Within r²SCAN, cubic Li6MnCl8 (No. 225) is found to have a magnetic moment of 0.33 μB/atom.
Within RPBE, cubic TmCd (No. 221) (on the lattice of TmZn) is found to have a magnetic moment of 0.72 μB/atom.
Within AM05, cubic FeRu (No. 221) is found to have a magnetic moment of 1.41 μB/atom.
Within WC, a sheet of CrPCl (+2% uniaxial strain in its plane, at right angles to a shortest lattice vector) is found to have a magnetic moment of 0.67 μB/atom.
Pb2RuTiO6 (I4/m) (on the lattice of Pb2RuSnO6) was studied in r²SCAN, where its magnetic moment equals 0.20 μB/atom.
rhombohedral TiAlO3 (No. 161) (+3% uniaxial strain along [1-100], other dimensions held) was studied in GGA-PBEsol, where its magnetic moment equals 0.20 μB/atom.
tetragonal GdErV2O8 (No. 119) was studied in r²SCAN, where its magnetic moment equals 0.83 μB/atom.
orthorhombic MnFe2Pt4Ni5 (No. 25) was studied in r²SCAN, where its magnetic moment equals 1.28 μB/atom.
hexagonal NdFeAuSi3 (No. 187) was studied in r²SCAN, where its magnetic moment equals 0.83 μB/atom.
hexagonal CsNiZn3F9 (No. 188) was studied in PBE+U, where its magnetic moment equals 0.14 μB/atom.
cubic ZnFeCr4S8 (No. 216) was studied in HSE03 (remark: not the ground state), where its magnetic moment equals 1.14 μB/atom.
Within GGA-PBE, L10 NiFe (No. 123) (+1% biaxial strain in the (001) plane, other dimensions held) is found to have a magnetic moment of 1.64 μB/atom. As measured, unstrained Fe0.5Ni0.5 (alloy, Fm-3m) has a saturation moment per atom of 1.56 μB (single crystal, 300 K, disordered, volume magnetization).
rhombohedral vanadium sesquioxide (+1.2% uniaxial strain along [0001]) was studied in r2SCAN+rVV10, where its magnetic moment equals 0.52 μB/atom.
RbLiTi4O8 (F-43m) was studied in GGA-PBE, where its magnetic moment equals 0.05 μB/atom.
Within PBE+U, rhombohedral NiFe2MoO6 (No. 146) is found to have a magnetic moment of 0.60 μB/atom.
Within GGA-PBEsol, MnZrO3 (R-3) (+0.8% uniaxial strain along [1-100]) is found to have a magnetic moment of 0.00 μB/atom.